DFT results

At the r²SCAN+rVV10 level, the reaction Ga-O + HF → Ga-F + H-O of one molecule with one Ga-O bond in amorphous-phase InGaZnO4 (product state at one 1.84 Å bond chosen for a low-energy transition state, attacked Ga bonded to 4 O, leaving O bonded to 3 Ga at 114° and 152° to that bond) (remark: a learned potential made the glass; other bonds change too; the molecule falls apart with no barrier; the attacked bond doesn't fully break) shows a Bader charge of the attacked Ga of 1.93 e, a Bader charge of the leaving O of -1.32 e, a Bader charge of the molecule's F of -0.82 e and a Bader charge of the transferred H of 0.64 e.